Calculated properties

Within DFT (r2SCAN), Li incorporated on the Ga sublattice paired with B incorporated on the Ga sublattice in gallium mononitride (GaN) (minimum-energy configuration at every charge state) (remark: not checked against measurements) is found to have an ε(−1/−2) − E_v of 0.91 eV, a d(E_T − E_V)/dp, -1/-2 level of -5 meV/GPa and a rate of change with pressure of E_C − E_T for the (-1/-2) level of 40 meV/GPa.
Cr_W + H adatom pair in a suspended 2H-WS2 monolayer was studied in r²SCAN+rVV10 (remark: such values missed their lab check), where its ε(+1/0) − E_v equals 0.19 eV, its E_c − ε(+1/0) equals 1.78 eV, its Fermi-level position of the +1/0 charge-state transition, with the vacuum level as zero equals -5.76 eV, its ε(0/−1) − E_v equals 1.71 eV, its E_c − ε(0/−1) equals 0.26 eV and its Fermi-level position of the 0/-1 charge-state transition, with the vacuum level as zero equals -4.24 eV.
Within hybrid DFT (HSE06), Ge on C's site next to O on C's site in C (space group Fd-3m) (in its lowest form at each charge) is found to have an ε(+1/0) − E_v of 2.05 eV, a d(E_T − E_V)/dp, +1/0 level of -3 meV/GPa and a rate of change with pressure of E_C − E_T for the (+1/0) level of 8 meV/GPa.
Within DD-r²SCAN, Li on Hf's site in monoclinic HfO2 (space group P21/c) (net spin 1 μB at charge 0 and 0 μB at charge -1) is found to have an ε(0/−1) − E_v of 1.90 eV and an E_c − ε(0/−1) of 4.68 eV.
P on Te's site in free-standing monolayer GaTe was studied in hybrid DFT (HSE06) (remark: such values missed their lab check), where its ε(+1/0) − E_v equals -0.08 eV, its E_c − ε(+1/0) equals 2.26 eV, its Fermi-level position of the +1/0 charge-state transition, with the vacuum level as zero equals -5.81 eV, its ε(0/−1) − E_v equals 0.86 eV, its E_c − ε(0/−1) equals 1.31 eV and its Fermi-level position of the 0/-1 charge-state transition, with the vacuum level as zero equals -4.87 eV.
Within DD-RSH-CAM + a hydrogenic model with r²SCAN's band mass, S incorporated on the N sublattice in tritantalum pentanitride (Ta3N5) (space group Cmcm) (occupying 8f with 3 Ta neighbours at an average 2.01 Å) (remark: this method missed its lab check) is found to have an ε(+1/0) − E_v of 2.30 eV and an E_c − ε(+1/0) of 0.00 eV.
Cu incorporated on the Sb sublattice in rhombohedral diantimony tritelluride was studied in DD-RSH-CAM + a hydrogenic model with r²SCAN's band mass (remark: an unsure finite-size correction; spin-orbit coupling matters here, and is left out; less sure for a partly filled d or f shell; this method missed its lab check), where its ε(0/−1) − E_v equals 0.00 eV, its E_c − ε(0/−1) equals 0.28 eV, its ε(−1/−2) − E_v equals 0.00 eV and its E_c − ε(−1/−2) equals 0.28 eV.
Within G0W0@r²SCAN + r²SCAN relaxation energies, Ta incorporated on the Zr sublattice in hafnium zirconate (HfZrO4) (space group Cmmm) (remark: spin-orbit coupling matters here, and is left out; less sure for a partly filled d or f shell; the host's gap may be too narrow; a doubtful quasiparticle; not converged with the cell's size; not checked against measurements) is found to have an ε(+1/0) − E_v of 4.85 eV.
Within hybrid DFT (HSE06), a Ti interstitial in α-aluminum(III) oxide (remark: a lower state may be missing; less sure for a partly filled d or f shell; the host's gap may be too narrow; this method missed its lab check) is found to have an ε(+2/+1) − E_v of 5.65 eV, an E_c − ε(+2/+1) of 2.46 eV, an ε(+1/0) − E_v of 7.01 eV and an E_c − ε(+1/0) of 1.10 eV.
Within DFT (r2SCAN), Ge on N's site in beta-Si3N4 (space group P63/m) (in its lowest form at each charge) (remark: its two charges lie on unlike sites or axes; not checked against measurements) is found to have an ε(+1/−1) − E_v of 2.44 eV, a d(E_T − E_V)/dp, +1/-1 level of -12 meV/GPa and a rate of change with pressure of E_C − E_T for the (+1/-1) level of 26 meV/GPa.
Within G0W0@r²SCAN + r²SCAN relaxation energies, Mo on Zr's site in Pb2ZrTiO6 (space group R3m) (remark: less sure for a partly filled d or f shell; a charge may not be stable; the host's gap is unsure; not converged with the cell's size; not checked against measurements) is found to have an ε(+2/+1) − E_v of 2.55 eV.
Within r²SCAN with HSE06 band edges, P incorporated on the La sublattice in hexagonal lanthanum sesquioxide (remark: r2SCAN misplaces the host's 4f levels; the host's gap may be too narrow) is found to have an ε(+2/0) − E_v of 3.70 eV and an E_c − ε(+2/0) of 1.58 eV.
Within hybrid DFT (HSE06), Zn incorporated on the Nb sublattice in ferroelectric lithium metaniobate (remark: a charge may not be stable; the carriers may be the host's own; the host's gap is unsure) is found to have an ε(+3/+2) − E_v of 0.29 eV and an E_c − ε(+3/+2) of 4.94 eV.
an adatom of S on free-standing monolayer MoS2 (2H) under 2% biaxial compression was studied in dielectric-dependent range-separated hybrid r²SCAN (remark: such values missed their lab check), where its ε(0/−1) − E_v equals 2.81 eV, its E_c − ε(0/−1) equals 0.20 eV and its Fermi-level position of the 0/-1 charge-state transition, with the vacuum level as zero equals -3.76 eV.
Within DFT (r2SCAN), Pt incorporated on the Ga sublattice in β-gallium sesquioxide (minimum-energy configuration at every charge state) (remark: one charge would lose its carrier to a band; not checked against measurements) is found to have an ε(0/−1) − E_v of 3.33 eV, a d(E_T − E_V)/dp, 0/-1 level of 20 meV/GPa and a rate of change with pressure of E_C − E_T for the (0/-1) level of 25 meV/GPa.
A H interstitial paired with a H interstitial in 4H-carborundum (M_tot = 1 μ_B at q = -1, M_tot = 0 μ_B at q = -2) was studied in hybrid DFT (HSE06) (remark: one charge is never the lowest (negative U); the pair isn't bound at some charges), where its ε(−1/−2) − E_v equals 1.57 eV and its E_c − ε(−1/−2) equals 1.57 eV.